First-principles data

Formula; Symmetry; Case; Theory; Remark; E_surf [J/m^2]
CaPdCuGa; R3m; (11-20) surface, 17.1 Å film; PET-OMAD-S (machine-learned potential); -; 1.08
Ruddlesden-Popper distrontium titanate; I4/mmm; (001) facet, 12.5 Å slab; PBEsol; -; 0.71
MnIr3Al2; P-3m1; (10-10) facet, 14.7 Å slab; HSE06; doubtful: it includes the strain energy of another functional's geometry; 2.82
tellurium (Te); Pm-3m; (111) facet, 10.9 Å slab; optB88-vdW; doubtful: it includes the strain energy of another functional's geometry; 0.40
PbSn4S5; I4; (100) surface, 4.6 Å film; MACE-MPA-0 (machine-learned potential); -; 0.18
Cd4HgS3Se2; Imm2; (010) surface, 10.5 Å film; HSE06; -; 0.32
Ca4In3; R-3; (11-20) facet, 14.5 Å slab; PET-OMat-S (machine-learned potential); -; 0.57
BaAg2Bi2; P4/nmm; (100) facet, 4.9 Å slab; HSE12s; doubtful: it includes the strain energy of another functional's geometry; 0.51